First-principles data

formula; space group; system; method; remark; formation enthalpy [eV per atom]
Co4HfNbSi4; Cmmm; -; r2SCAN-L; -; -0.57
Na2Mg2SbAs; P4/nmm; 2/2 superlattice; r2SCAN+rVV10; -; -0.70
Hf3MoN4; I4/mmm; -; DFT-PBEsol; -; -1.49
Zr2Al; I4/mcm; -; DFT-PBEsol; -; -0.32
Rh5Au4; I4/mmm; -; SCAN; doubtful: it includes the strain energy of another functional's geometry; 0.18
Sn2Bi2Te5; P-3m1; -; DFT (LDA); -; -0.22
NbIr5Al4; P4/mmm; -; PET-OMAD-S (machine-learned potential); -; -0.85
Nb3In; Cmcm; -; DFT-HSE06; doubtful: it includes the strain energy of another functional's geometry; -0.09
BaOBr; C2/m; -; rVV10; -; -2.26
Ti6AgSn2; P-62m; -; DFT-HSE06; -; -0.10
ZrTi2Pt3Si3; P3m1; -; DFT-PBEsol; -; -1.00
W2AlC; P6_3/mmc; -; PET-OMat-S (machine-learned potential); -; -0.01
Ca2HfZrSb2P2; P2/m; -; LAK; doubtful: it includes the strain energy of another functional's geometry; -0.95
Sn3PtS4Se2Te2; P1; -; HSE06+D3(BJ); -; -0.45
Mn4Fe3Ni; Fmm2; -; DFT-r2SCAN; -; 0.50
Nb3CN2; P-62m; -; DFT-HSE06; doubtful: it includes the strain energy of another functional's geometry; -0.96
Cr3ReFe2Al2; Fmmm; -; AM05; doubtful: it includes the strain energy of another functional's geometry; -0.09
Rb6ICl5; P-62m; -; r2SCAN+rVV10; -; -2.18
ZrTi2Ni3Si3; P3m1; -; DFT-r2SCAN; -; -0.83
Ta2Ni; Fmmm; -; DFT-HSE06; -; -0.06
ScAl2Si2; P-3m1; -; DFT-HSE06; -; -0.33
TiWSi; I4mm; -; DFT-HSE06; -; -0.37
Ba4Cd4SiGe3; I4mm; -; r2SCAN+SOC; -; -0.51
K2SnHfSe4; P2/m; -; DFT (LDA); -; -1.14